| crystal | system | theory | remark | average change in the vectors between bonded atoms far from any dopant [Å] |
|---|---|---|---|---|
| unsupported (-111) nanosheet comprising 6 cationic layers of m-HfO2 (P21/c) | bare, doped with 2 N for O and 1 O vacancy per 44 Å² cell, dopants in the outermost cation layer | r2SCAN+rVV10 | not checked against measurements | 0.00 |